Simulation summary

With rSCAN, we obtain for Ge5SiN8 (R-3m) (-2.4% uniaxial strain along [1-100]) (remark: doubtful) a harmonic average of the effective mass of holes over crystal directions of 0.782 mₑ. Calculations on PbGeSSe (Pmn21) with DFT-PBE (remark: doubtful) yield a harmonic average of the effective mass of holes over crystal directions of 0.501 mₑ. Calculations on rhombohedral ordered Sc0.8Ga0.2N (R-3m) with DFT-PBEsol (remark: doubtful: the gap is so narrow that the bands may be inverted) yield a harmonic average of the effective mass of holes over crystal directions of 0.607 mₑ. With GLLB-SC, we obtain for NaN3 (C2/m) (at 4.5 GPa) a harmonic average of the effective mass of holes over crystal directions of 2.960 mₑ.